Simulation summary

According to r2SCAN, Ca₂VO₄ (I4/mmm, tetragonal) has an average volume per atom of 11.8 Å³ per atom.
According to PBEsol, molybdenum diselenide (MoSe₂) (Pa3̄, cubic) has a density of states N(E) averaged over approximately E_F ± 0.4 eV of 0.620 states/eV per atom, a spin polarisation near the Fermi level of -12.38 %, a max. Γ phonon freq. (computed cell) of 220.8 cm⁻¹ and a largest local spin magnetic moment μ_spin of 1.536 μB.
According to PBEsol+DMFT, La₂PdZnAs₂O₂ (P4̄m2, tetragonal) has a maximum long-time d-shell magnetic moment in the paramagnetic phase of 0.056 μB, a max. instantaneous d moment of 0.768 μB and a quasiparticle mass enhancement factor m*/m_b of 1.024.
According to r2SCAN, La₂Al₃Ga (Pmm2, orthorhombic) has an e-ph coupling constant of 0.489 and an electronic MFP λ_e (T = 300 K) of 4.898 nm.